Cu(111) (clean surface), tetrakis(ethylmethylamido)hafnium adsorbed, surface cell area 1.48 nm² by r2SCAN+rVV10 -> minimum Hf(molecule)–Cu(surface) distance 3.02 Å, minimum N(molecule)–Cu(surface) distance 2.22 Å, maximum adsorption-induced Hf–N bond stretching in the molecule 4 %, net Bader charge on the adsorbed molecule 0.11 e